Compound; Symmetry; Functional; Volume [Å³/atom]
NaTaMoO6; P1, No. 1; r2SCAN+U; 12.7